Q: What does vdW-DF-C09 give for the (110) surface plane of AuCu2Zn [Pmm2, orthorhombic] (8.7 Å thick film) (remark: doubtful: it includes the strain energy of another functional's geometry)?
A: The surface formation energy is 1.72 J m⁻².

Task: estimate the PET-MAD-S 1.6 (machine-learned potential) result for the (110) surface of Nb5Te4 [I4/m] (21.8 Å film).
Answer: surface formation energy 0.41 J m⁻²

Task: estimate the r²SCAN+rVV10 result for the (100) surface plane of Cl6Cs2CuMn [I4/mmm, tetragonal] (10.8 Å thick film) (remark: doubtful: it includes the strain energy of another functional's geometry).
Answer: surface formation energy 0.30 J m⁻²

Q: What does HSE03 give for the (001) surface plane of Ba2IrO3 [Immm, orthorhombic] (13.3 Å thick film) (remark: doubtful: it includes the strain energy of another functional's geometry)?
A: The surface formation energy is 0.46 J m⁻².

Task: estimate the DFT-PBEsol result for the (10-10) surface plane of Al5Si [P-62m, hexagonal] (8.4 Å thick film).
Answer: surface formation energy 1.10 J m⁻²

Task: estimate the rev-vdW-DF2 result for the (10-10) surface plane of InTi5 [P-62m, hexagonal] (17.5 Å thick film) (remark: doubtful: it includes the strain energy of another functional's geometry).
Answer: surface formation energy 2.29 J m⁻²

Q: What does HISS give for the (110) surface of TiRuRhIn [F-43m] (4.4 Å film) (remark: doubtful: it includes the strain energy of another functional's geometry)?
A: The surface formation energy is 2.10 J m⁻².

Q: What does r²SCAN+D3(BJ)-ATM give for the (010) surface plane of AgScSeSrTe2 [Cmcm, orthorhombic] (14.1 Å thick film)?
A: The surface formation energy is 0.77 J m⁻².

Task: estimate the HISS+SOC result for the (100) surface plane of ClIPb [P4/nmm, tetragonal] (11.8 Å thick film) (remark: doubtful: it includes the strain energy of another functional's geometry).
Answer: surface formation energy 0.06 J m⁻²

Task: estimate the DFT-PBEsol result for the (100) surface plane of Li3O4U [I4/mmm, tetragonal] (11.1 Å thick film).
Answer: surface formation energy 0.69 J m⁻²

Q: What does hybrid DFT (HSE06) give for the (110) surface plane of Pd5Sc4Y [P4/mmm, tetragonal] (9.4 Å thick film) (remark: doubtful: it includes the strain energy of another functional's geometry)?
A: The surface formation energy is 1.17 J m⁻².

Task: estimate the SevenNet-0 (machine-learned potential) result for the (110) surface plane of CoFe3Ni [P4mm, tetragonal] (5.2 Å thick film).
Answer: surface formation energy 2.05 J m⁻²

Q: What does vdW-DF-cx give for the (100) surface of Ti5Si [Cmmm] (5.9 Å film) (remark: doubtful: it includes the strain energy of another functional's geometry)?
A: The surface formation energy is 2.14 J m⁻².

Q: What does DFT (r2SCAN) give for the (110) surface of SiN2 [Pa-3] (4.7 Å film)?
A: The surface formation energy is 4.76 J m⁻².

Q: What does PBEsol+D3(BJ) give for the (100) surface plane of CuInMg2S4 [I-42m, tetragonal] (14.0 Å thick film) (remark: doubtful: it includes the strain energy of another functional's geometry)?
A: The surface formation energy is 1.45 J m⁻².

Task: estimate the HSEsol result for the (110) surface plane of Sc3Zr [P4/mmm, tetragonal] (6.8 Å thick film) (remark: doubtful: it includes the strain energy of another functional's geometry).
Answer: surface formation energy 1.36 J m⁻²

Q: What does r²SCAN+D3(BJ)-ATM give for the (11-20) surface plane of C2PSnTi4 [P-6m2, hexagonal] (7.9 Å thick film)?
A: The surface formation energy is 2.50 J m⁻².

Q: What does N12 give for the (110) surface plane of HfRb4Te4 [I-42m, tetragonal] (5.2 Å thick film) (remark: doubtful: it includes the strain energy of another functional's geometry)?
A: The surface formation energy is 0.15 J m⁻².

Q: What does DFT-PBEsol give for the (11-20) surface plane of BMg [R-3m, rhombohedral] (9.4 Å thick film)?
A: The surface formation energy is 1.71 J m⁻².

Task: estimate the WC result for the (110) surface of YSc4 [I4/m] (10.4 Å film) (remark: doubtful: it includes the strain energy of another functional's geometry).
Answer: surface formation energy 1.32 J m⁻²

Q: What does MACE-MPA-0 (machine-learned potential) give for the (100) surface plane of CaGe2Rh2 [I4/mmm, tetragonal] (4.1 Å thick film)?
A: The surface formation energy is 1.24 J m⁻².

Task: estimate the LAK result for the (11-20) surface of SrMg2H6 [P-31m] (10.2 Å film) (remark: doubtful: it includes the strain energy of another functional's geometry).
Answer: surface formation energy 0.54 J m⁻²

Task: estimate the PET-MAD-S 1.6 (machine-learned potential) result for the (010) surface of KAsF6 [C2/m] (3.8 Å film).
Answer: surface formation energy 0.10 J m⁻²

Task: estimate the SevenNet-l3i5 (machine-learned potential) result for the (110) surface plane of GaO4Rh [I41md, tetragonal] (11.2 Å thick film).
Answer: surface formation energy 0.88 J m⁻²